H3O⁺-assisted Si–O bond scission by HF in the tin silicate cluster SiF3-OSn(OH)3 in water, reactants plus 3 explicit H2O, preformed etchant complex conc. 1 M, associative mechanism / ωB97M-V/C-PCM//B3LYP-D4 (remark: this method missed its lab check; the change with temperature is unreliable; the metal has fewer neighbors than in many solids, so may react far more easily than its film; the metal may hold too few waters; forms with a further bridge, which can be much lower, were left out) / log10(k_Eyring/s⁻¹) per bond at 80 °C with 1 mol/L pre-associated etchant: 8.1
SiF3–Ge(SiH3)3 + H2O (aqueous Si–Ge cleavage, SiGe cluster model), microsolvated by 3 additional waters, in pure water, associative channel / B3LYP-D4/C-PCM (remark: this method missed its lab check; ωB97M-V's barriers for Ge and SiGe are far above those from measured etch rates) / ΔG at 25 °C from the lower to the upper of the two points defining the ωB97M-V barrier: 74.4 kJ mol⁻¹
Mo-doped ZnO (P63mc, 1.39% of Zn sites substituted, 5.9×10²⁰ cm⁻³), neutral dopants in a periodic supercell, lattice constants fixed at the undoped r2SCAN values, 3m site symmetry, without SOC / r²SCAN (remark: not checked against measurements) / doping-induced valence band edge shift (aligned at the host cores): -0.011 eV / fraction of spectral weight preserved at the valence band edge: 90 % / VBM weight on Mo: 0.1 % / E_v(minority spin) − E_v(majority spin): 0.002 eV / CBM energy of the doped crystal relative to the pristine CBM, after alignment at the host cores: -0.029 eV / remaining spectral weight at the bottom of the conduction band: 98 %
a-Al2O3/bixbyite In2O3(001), O atom (bonded to 3 Al at 1.82 to 1.93 Å; 2.8 Å from the defect's centre; 4.6 Å into the amorphous Al2O3 from the interface) at an O vacancy (charge 0; 1.9 Å into the amorphous Al2O3 from the interface) in a stack / HSE06 ΔSCF (remark: atoms' shifts narrowly missed their lab check; one small model of the interface) / O 1s chemical shift relative to the same atom in the absence of the defect: -0.03 eV
rhombohedral YOF, Pd_Y / DD-RSH-CAM / zero-phonon line for hole capture in charge state -2: 5.06 eV / Franck–Condon shift for hole capture at charge -2: 1.92 eV / mean phonon energy ħω for hole capture at q = -2: 55 meV / lower bound to the Huang-Rhys S factor for hole capture at a centre in charge state -2: 34.7 / classical barrier for nonradiative hole capture in charge state -2: 1.29 eV / emission peak energy for radiative hole capture in charge state -2: 3.14 eV
BaF2(111) surface, reaction Ba* + 2 F* + 2 HI(g) → Ba vacancy + BaI2(g) + 2 HF(g) at a top Ba atom (originally bonded to 7 F), 1.48 nm² supercell / ωB97M-V//r²SCAN+rVV10 (remark: r2SCAN+rVV10 missed its lab check on which materials etch) / overall energy of reaction per atom etched: 5.41 eV
hydroxylated α-Al2O3(0001) substrate with 5.1 × 10¹⁴ terminal and 5.1 × 10¹⁴ bridging OH groups per cm², Si atom (in C4H13N2Si; bonded to H and 2 N, and to O of the surface) of the adsorbed product of the step O-H* + SiH(NMe2)3 → O-SiH(NMe2)2* + HNMe2, coverage 0.73 × 10¹⁴ cm⁻² / r²SCAN on r²SCAN+rVV10 geometries (remark: the product may have lower forms) / Bader charge on Si in the ground state: 3.01 e / QTAIM charge of Si in the presence of the core hole, including the hole's charge: 2.84 e / increase in the adsorbate's Bader electron population with the core hole (an overestimate of the charge transfer): 0.25
amorphous In-Ga-O with In:Ga = 1:5, Ga atom (bonded to 4 O; 3.73 Å from the defect) at an O vacancy (charge 0; the missing O was bonded to 3 Ga; nearest metals Ga at 1.5 Å, Ga at 1.6 Å, Ga at 2.3 Å, In at 3.5 Å and Ga at 3.7 Å) / r²SCAN (remark: such values missed their lab check; a learned potential made the glass) / quadrupole interaction constant C_Q of the ⁷¹Ga nucleus: -18.3 MHz / EFG asymmetry parameter η: 0.84